First-principles data

Q: What does DFT (PBE) give for a neutral Al vacancy (next to 8 Al and 4 Mg) in MgAl3 [Cmmm] (32-atom cell) (remark: doubtful)?
A: The mean density of states in a window of roughly ±0.4 eV centred on E<sub>F</sub> is 0.384 states/eV per atom.

Task: estimate the DFT (PBEsol) result for HfZr2C3 [Immm].
Answer: crystal density 8.746 g/cm³, nearest-neighbor distance averaged over all atoms 2.318 Å, cell length a 3.289 Å, b-axis length 4.648 Å, lattice constant c 9.862 Å and Zr–neighbour distance averaged over the 6 closest atoms 2.329 Å

Q: What does DFT (PBEsol) give for Zn<sub>2</sub>MgSe<sub>3</sub>(010) surface [Imm2] (18.3 Å thick film)?
A: The valence band maximum below the vacuum level is 6.01 eV.

Task: estimate the MACE-MPA-0+D3(BJ) (machine-learned potential) result for Au2SO4 [Fddd].
Answer: volume per atom 16.8 A^3/atom

Task: estimate the optB88-vdW result for the (001) surface of W5Mo2 [C2/m] (15.8 Å film).
Answer: E<sub>vac</sub> − E<sub>F</sub> 3.54 eV

Task: estimate the r2SCAN meta-GGA result for a substitutional Cu impurity at the Ni site in NiFe<sub>2</sub>MnB<sub>2</sub> [Fmm2] (substituted fraction x = 1/6).
Answer: cell length a 4.242 Å, b-axis length 7.238 Å, lattice constant c 7.222 Å, average distance from the impurity site to the 15 nearest atoms 2.529 Å and volumetric strain based on volume per atom 0.329 %

Q: What does DFT-LDA give for ordered MoS<sub>1.5</sub>Te<sub>0.5</sub> [P3m1]?
A: The computed occupied-unoccupied gap is 0.000 eV.

Q: What does PET-OMat-S (machine-learned potential) give for In<sub>2</sub>CS [R3m]?
A: The compression modulus is 63 GPa.